Within DFT (r2SCAN), Al2PbSnO6 [P4/mmm] is found to have a crystal density of 5.761 g/cm^3, a mean nearest-neighbor separation of 2.173 Å, a cell parameter a of 4.086 Å, a c-axis length of 8.215 Å and an avg. NN distance at the Al site (12 neighbors) of 2.896 Å.
Zn3S2Se [C222] was studied in PBE+D4, where its cell volume per atom equals 18.5 Å³ per atom.
La2AlGaSe6 [P4/mmm] was studied in DFT-LDA (remark: doubtful: it includes the strain energy of another functional's geometry), where its formation energy equals -1.02 eV/atom.
Cd2Zn2S3Se [Pm] was studied in MACE-MPA-0 (machine-learned potential), where its cell volume per atom equals 24.0 Å³ per atom.
KCaZrTaO6 [F-43m] (at 8 GPa) was studied in DFT (PBEsol), where its cell volume per atom equals 12.7 Å³ per atom.
Within DFT (PBEsol), CdI2-type MgBr2 [P-3m1] ((0001) plane strained biaxially by -1%) is found to have a calculated E_gap of 4.37 eV. Measurements on unstrained MgBr2 (P-3m1) find a band gap of 8.2 eV.
Ta3Nb3Al4 [Amm2] was studied in MACE-MPA-0 (machine-learned potential), where its lowest ω_opt(Γ) (< 0 if imaginary) equals 77.96 cm^-1.
Cd6S5Se [Cm] was studied in DFT (PBEsol), where its shortest Se–neighbor distance in the first coordination shell equals 2.607 Å and its longest Se–X distance (X = first-shell neighbor) equals 2.624 Å.
Hf3S4Se2 [P-3m1] was studied in PBE+D3(BJ), where its cell parameter a equals 3.638 Å, its c-axis length equals 17.59 Å, its crystal density equals 6.767 g/cm^3, its mean nearest-neighbor separation equals 2.565 Å, its shortest Se–neighbor distance in the first coordination shell equals 2.665 Å and its longest Se–X distance (X = first-shell neighbor) equals 2.665 Å.
Within DFT-LDA, Be4I5Br3 [P1] is found to have a hole conductivity effective mass (directional harmonic mean) of 3.217 mₑ.
MgGe2TiTe5 [P3m1] (+2.25% [1-100]/[0001] shear strain) was studied in rev-vdW-DF2, where its mean nearest-neighbor separation equals 2.807 Å, its shortest Ge–neighbor distance in the first coordination shell equals 2.824 Å and its longest Ge–X distance (X = first-shell neighbor) equals 3.196 Å.
A sheet of BiGaSe2Te was studied in DFT (PBE) (remark: doubtful), where its electron affinity χ equals 5.29 eV.
Ta3TiC4 [Pm-3m] was studied in MACE-MPA-0 (machine-learned potential), where its longitudinal wave velocity of the polycrystalline aggregate equals 7.295 km s⁻¹, its transverse elastic wave velocity in the polycrystal equals 4.286 km s⁻¹ and its θ_D^el equals 637.6 K.
FeCoPd [P3m1] was studied in EAM (force field), where its lowest ω_opt(Γ) (< 0 if imaginary) equals 87.32 cm^-1.
Within GW (G₀W₀@PBE), wurtzite MgO is found to have a calculated E_gap of 5.71 eV. As measured, MgO (magnesia, Fm-3m) has a band gap of 7.8 eV.
Within DFT (PBEsol), InAlPAs [Pmm2] is found to have a cell parameter a of 4.068 Å, a lattice constant b of 4.094 Å, a c-axis length of 5.771 Å, a crystal density of 4.280 g/cm^3, a mean nearest-neighbor separation of 2.451 Å and a shortest As–neighbor distance in the first coordination shell of 2.460 Å.
Within PBE+D3(BJ), Sn3S5Se [P3m1] ((0001) plane strained biaxially by +0.75%) is found to have an out-of-plane strain normal to (0001) of -0.710 %.
Within DFT (PBE), Sr2MgOsO6 [Fm-3m] (+4.5% [110]/[001] shear strain) is found to have a magnetic moment of 0.19 μ_B/atom.
Cr3SnO8 [Pmmm] was studied in PET-OMat-S (machine-learned potential), where its lowest ω_opt(Γ) (< 0 if imaginary) equals 91.08 cm^-1.
Within SevenNet-l3i5 (machine-learned potential), TiSiO4 [P2] is found to have a lowest ω_opt(Γ) (< 0 if imaginary) of 16.87 cm^-1.
Within r2SCAN+rVV10, Pb5Zr3Ti2O15 [Cm] (+2% axial strain along [100] at fixed cross-section) is found to have a calculated E_gap of 3.01 eV.
YInAlGaO6 [R3] ((0001) plane strained biaxially by +1%) was studied in DFT (r2SCAN), where its m_e* equals 0.35 mₑ.
Within PBE+U, Ca3CrFeO6 [R-3c] is found to have a cell volume per atom of 12.0 Å³ per atom.
Within DFT (PBEsol), Sr2TiNbO6 [P4/mmm] ((001) plane strained biaxially by -1.5%) is found to have a cell volume per atom of 12.1 Å³ per atom.
Within DFT (PBEsol), BaFe2SnO6 [P4/mmm] (at 1.5 GPa) is found to have a cell volume per atom of 11.1 Å³ per atom.
A sheet of Hf2SSe3 (biaxially strained in plane by +3%) was studied in SCAN, where its VBM depth below vacuum equals 6.29 eV.
Within rSCAN, Na2S [Fm-3m] (remark: doubtful; without LO-TO splitting) is found to have a top zone-centre optical mode of 234 cm^-1.
Within CHGNet 0.3.0 (machine-learned potential), Tl5Bi3 [I4/mcm] (under uniaxial strain of +1.5% in the [100] direction) is found to have a strain energy E_s of 0.146 meV per atom and a σ_uniaxial (tensile > 0) of 0.087 GPa.
Within PET-MAD-S 1.6 (machine-learned potential), rock-salt TiN ((001) plane strained biaxially by -3%) is found to have a lowest ω_opt(Γ) (< 0 if imaginary) of 517.2 cm^-1.
Within r2SCAN+D3(BJ), TaWS4 [P-6m2] ((0001) plane strained biaxially by -1.5%) is found to have an out-of-plane strain normal to (0001) of 0.426 %.
BaCd2PAs [P4mm] was studied in DFT (PBE), where its crystal density equals 5.096 g/cm^3, its mean nearest-neighbor separation equals 2.786 Å, its cell parameter a equals 4.526 Å, its c-axis length equals 7.445 Å and its avg. NN distance at the Cd site (4 neighbors) equals 2.777 Å.
Mg2Hg2TeSe3 [R3m] was studied in DFT (PBEsol), where its calculated E_gap equals 0.00 eV.